Simulation summary

Crystal, Symmetry, System, Functional, Result
Lu2Ti2O7, No. 12, +1.5% uniaxial strain along [001], DFT-PBEsol, lowest zone-centre optic mode frequency (negative when imaginary) 99.19 cm-1
SnZn4Se5, Imm2, +1% biaxial strain in the (001) plane, DFT-r2SCAN, theoretical direct band gap 1.396 eV
Ti4N, No. 65, -, SCAN+rVV10, density of states N(E) averaged over approximately E_F ± 0.2 eV 0.609 states/eV per atom
CdHg6S7, No. 160, -, DFT-PBEsol, ΔH_f -0.26 eV/atom